First-principles data

Calculations on a free-standing (-111) film of 6 cation layers cut from monoclinic (P21/c) HfO2 (bare, doped with 2 Sm for Hf and 1 O vacancy per 44 Å² cell, dopants in the outermost cation layer) with one-shot HSE06 on r2SCAN+rVV10 orbitals and geometries (remark: the same calculation in r2SCAN+rVV10 missed its lab check) yield a segregation energy from the film's middle (negative if favorable) of -1.338 eV per Sm.